Computed values

Crystal	Space group	System	Method	Result
rhombohedral potassium barium iridium oxide (KBa$_3$IrO$_6$)	R$\bar{3}$c	193Ir Mössbauer spectrum	r2SCAN	quadrupole splitting (Ir) 3.61 mm/s; field gradient Vzz (Ir) 23.2 ×10²¹ V/m²; field gradient's asymmetry (Ir) 0.21
AuZrF6	P-1	197Au Mössbauer spectrum	r2SCAN+rVV10	quadrupole splitting (Au) -2.78 mm/s; field gradient Vzz (Au) -26.2 ×10²¹ V/m²; field gradient's asymmetry (Au) 0.07
Ag8 Au1 Te6	R-3	Au-197 Mossbauer data	r2SCAN+rVV10	quadrupole splitting (Au) 0.34 mm/s; field gradient Vzz (Au) 3.17 ×10²¹ V/m²; field gradient's asymmetry (Au) 0.00
hexagonal IrRuLaBa$_3$O$_9$	P6$_3$mc	193Ir Mössbauer spectrum	r2SCAN	quadrupole splitting (Ir) 6.29 mm/s; field gradient Vzz (Ir) 40.8 ×10²¹ V/m²; field gradient's asymmetry (Ir) 0.06
CrNi8Ir2	C2/m	193Ir Mössbauer spectrum	r2SCAN	quadrupole splitting (Ir) -0.26 mm/s; field gradient Vzz (Ir) -1.64 ×10²¹ V/m²; field gradient's asymmetry (Ir) 0.26
PtCu4Au4	I4/mmm	197Au Mössbauer spectrum	r2SCAN	quadrupole splitting (Au) -0.93 mm/s; field gradient Vzz (Au) -8.81 ×10²¹ V/m²; field gradient's asymmetry (Au) 0.06
IrBiAs	P21/c	193Ir Mössbauer spectrum	r2SCAN	quadrupole splitting (Ir) 1.64 mm/s; field gradient Vzz (Ir) 9.97 ×10²¹ V/m²; field gradient's asymmetry (Ir) 0.65
tetragonal Ho-Au-Sn compound Ho$_2$Au$_2$Sn	P4$_2$/mnm	197Au Mössbauer spectrum	r2SCAN	quadrupole splitting (Au) -1.05 mm/s; field gradient Vzz (Au) -9.59 ×10²¹ V/m²; field gradient's asymmetry (Au) 0.41
Sr2AuSi	P21/m	197Au Mössbauer spectrum	r2SCAN	quadrupole splitting (Au) 5.37 mm/s; field gradient Vzz (Au) 43.9 ×10²¹ V/m²; field gradient's asymmetry (Au) 0.99
orthorhombic AuSrBaGe$_2$Si	Fmmm	197Au Mössbauer spectrum	r2SCAN	quadrupole splitting (Au) 3.86 mm/s; field gradient Vzz (Au) 36.1 ×10²¹ V/m²; field gradient's asymmetry (Au) 0.22
orthorhombic rubidium gold germanide (Rb$_3$AuGe$_4$)	Pmmn	197Au Mössbauer spectrum	r2SCAN	quadrupole splitting (Au) -4.95 mm/s; field gradient Vzz (Au) -46.6 ×10²¹ V/m²; field gradient's asymmetry (Au) 0.11
orthorhombic Cu-Au-Zn compound CuAuZn$_5$	Imma	197Au Mössbauer spectrum	r2SCAN	quadrupole splitting (Au) -1.23 mm/s; field gradient Vzz (Au) -11.6 ×10²¹ V/m²; field gradient's asymmetry (Au) 0.12
orthorhombic AuCsPo	Pmma	197Au Mössbauer spectrum	r2SCAN+rVV10	quadrupole splitting (Au) -4.26 mm/s; field gradient Vzz (Au) -38.6 ×10²¹ V/m²; field gradient's asymmetry (Au) 0.50
orthorhombic Ti-Au-Al compound Ti$_3$AuAl$_2$	Cmmm	197Au Mössbauer spectrum	r2SCAN	quadrupole splitting (Au) -2.99 mm/s; field gradient Vzz (Au) -28.1 ×10²¹ V/m²; field gradient's asymmetry (Au) 0.08
monoclinic Fe-Co-Ir compound FeCo$_8$Ir$_2$	C2/m	193Ir Mössbauer spectrum	r2SCAN	quadrupole splitting (Ir) -0.42 mm/s; field gradient Vzz (Ir) -2.66 ×10²¹ V/m²; field gradient's asymmetry (Ir) 0.35
tetragonal hafnium zirconium gold nitride (Hf$_2$ZrAuN)	P4/mmm	197Au Mössbauer spectrum	r2SCAN	quadrupole splitting (Au) 0.38 mm/s; field gradient Vzz (Au) 3.62 ×10²¹ V/m²; field gradient's asymmetry (Au) 0.00
rhombohedral Sr-Ir-Al compound Sr$_2$IrAl$_2$	R$\bar{3}$m	193Ir Mössbauer spectrum	r2SCAN	quadrupole splitting (Ir) 2.02 mm/s; field gradient Vzz (Ir) 13.1 ×10²¹ V/m²; field gradient's asymmetry (Ir) 0.00
La3Au3Sb4	I-43d	197Au Mössbauer spectrum	r2SCAN+rVV10	quadrupole splitting (Au) -0.28 mm/s; field gradient Vzz (Au) -2.65 ×10²¹ V/m²; field gradient's asymmetry (Au) 0.00
monoclinic calcium magnesium iridium oxide (Ca$_2$MgIrO$_6$)	C2/m	193Ir Mössbauer spectrum	r2SCAN	quadrupole splitting (Ir) 0.38 mm/s; field gradient Vzz (Ir) 2.18 ×10²¹ V/m²; field gradient's asymmetry (Ir) 0.96
rhombohedral Sc-Ru-Ir compound Sc$_4$RuIr$_2$	R$\bar{3}$m	193Ir Mössbauer spectrum	r2SCAN	quadrupole splitting (Ir) -0.11 mm/s; field gradient Vzz (Ir) -0.72 ×10²¹ V/m²; field gradient's asymmetry (Ir) 0.00
tetragonal La-Ni-Ir-Ga compound LaNiIrGa$_2$	I$\bar{4}$m2	193Ir Mössbauer spectrum	r2SCAN	quadrupole splitting (Ir) -0.62 mm/s; field gradient Vzz (Ir) -4.04 ×10²¹ V/m²; field gradient's asymmetry (Ir) 0.00
monoclinic Ba-Pd-Au-Bi compound BaPdAuBi$_2$	P2$_1$/m	197Au Mössbauer spectrum	r2SCAN+rVV10	quadrupole splitting (Au) -0.71 mm/s; field gradient Vzz (Au) -6.58 ×10²¹ V/m²; field gradient's asymmetry (Au) 0.27
monoclinic Ni-Ir-Ga compound NiIrGa	C2/m	193Ir Mössbauer spectrum	r2SCAN	quadrupole splitting (Ir) 2.19 mm/s; field gradient Vzz (Ir) 14.0 ×10²¹ V/m²; field gradient's asymmetry (Ir) 0.26
Au2Ga2Sn	P63/mmc	197Au Mössbauer spectrum	r2SCAN	quadrupole splitting (Au) -0.46 mm/s; field gradient Vzz (Au) -4.34 ×10²¹ V/m²; field gradient's asymmetry (Au) 0.00
orthorhombic copper gold arsenide (Cu$_{14}$AuAs)	Amm2	197Au Mössbauer spectrum	r2SCAN	quadrupole splitting (Au) -1.59 mm/s; field gradient Vzz (Au) -13.2 ×10²¹ V/m²; field gradient's asymmetry (Au) 0.94
orthorhombic Mn-Ir compound Mn$_3$Ir	Pmmn	193Ir Mössbauer spectrum	r2SCAN	quadrupole splitting (Ir) 1.46 mm/s; field gradient Vzz (Ir) 9.30 ×10²¹ V/m²; field gradient's asymmetry (Ir) 0.33
Ti4Mn3Ir	Pmmm	193Ir Mössbauer spectrum	r2SCAN	quadrupole splitting (Ir) 2.39 mm/s; field gradient Vzz (Ir) 15.5 ×10²¹ V/m²; field gradient's asymmetry (Ir) 0.00
orthorhombic La-Au-In compound LaAuIn$_2$	Cmcm	197Au Mössbauer spectrum	r2SCAN	quadrupole splitting (Au) 0.70 mm/s; field gradient Vzz (Au) 6.40 ×10²¹ V/m²; field gradient's asymmetry (Au) 0.43
cubic Au$_3$TaPo$_4$	P$\bar{4}$3m	197Au Mössbauer spectrum	r2SCAN+rVV10	quadrupole splitting (Au) -1.34 mm/s; field gradient Vzz (Au) -12.7 ×10²¹ V/m²; field gradient's asymmetry (Au) 0.00
orthorhombic La-Au compound La$_3$Au	Pnma	197Au Mössbauer spectrum	r2SCAN	quadrupole splitting (Au) 3.16 mm/s; field gradient Vzz (Au) 29.8 ×10²¹ V/m²; field gradient's asymmetry (Au) 0.06
La5IrSn2	Pbam	193Ir Mössbauer spectrum	r2SCAN	quadrupole splitting (Ir) 7.65 mm/s; field gradient Vzz (Ir) 49.6 ×10²¹ V/m²; field gradient's asymmetry (Ir) 0.08
tetragonal yttrium gold oxide (Y$_2$AuO$_4$)	I4/mmm	197Au Mössbauer spectrum	r2SCAN	quadrupole splitting (Au) 4.43 mm/s; field gradient Vzz (Au) 41.8 ×10²¹ V/m²; field gradient's asymmetry (Au) 0.00